Simulation summary

## triclinic C₁₄H₉MnO₇ in No. 2
HSE results
theoretical E_g^dir: 3.74 eV
theoretical electronic band gap E_g with SOC included: 3.72 eV

## tetragonal Ag₃NpF₈ in No. 139
HSE results
theoretical E_g^dir: 0.94 eV